| Formula | Space group | Method | Remark | Formation energy from the elements [eV per atom] |
|---|---|---|---|---|
| tetragonal Fe3CoNi12 | #123 | SevenNet-0 (machine-learned potential) | - | -0.02 |
| orthorhombic SrY2S3 | #71 | r2SCAN-L | - | -2.20 |
| InAlTeS2 | Cm | r2SCAN+D3(BJ) | - | -0.82 |
| cubic SrVO3 | - | r2SCAN+rVV10 | - | -3.10 |
| monoclinic AmBr2 | #14 | DFT-PBEsol | - | -1.90 |
| Bi2Pb2O7 | Fd-3m | DFT-PBEsol | - | -1.09 |
| Rb4PtAs2 | R-3m | PET-OMat-S (machine-learned potential) | - | -0.39 |
| cubic Sc3BiN | #221 | rev-vdW-DF2 | - | -1.12 |
| orthorhombic Cs2Rb2TeSe | #74 | DFT-PBEsol | - | -1.03 |
| LiP3O8 | C2/m | DFT-r2SCAN | - | -2.25 |
| Ga2Al4Sb5As | Cm | r2SCAN+D3(BJ) | doubtful: it includes the strain energy of another functional's geometry | -0.25 |
| hexagonal FeCo6Ge | #187 | DFT-HSE06 | doubtful: it includes the strain energy of another functional's geometry | 0.03 |